Compound	Space group	Case	Method	Nearest-neighbor Ti-P distance (charge state +1) [Å]	Titanium displacement from the lattice site in the +1 charge state [Å]	Nearest-neighbor Ti-P distance (charge state 0) [Å]	Titanium displacement from the lattice site in the 0 charge state [Å]	Nearest-neighbor Ti-P distance (charge state -1) [Å]	Titanium displacement from the lattice site in the -1 charge state [Å]
cubic ordered Ga₀.₇₅Al₀.₂₅P	P-43m	Ti(Ga) center, ordered alloy	DD-RSH-CAM	2.37	0.02	2.43	0.01	2.47	0.01